Computed values

* ErHPo (P-6m2, hexagonal): DFT-HSE06 (remark: 4f levels left out) calculated lowest direct bandgap 2.20 eV
* SrSe3 (P-421m, tetragonal): DFT-HSE06 calculated lowest direct bandgap 2.04 eV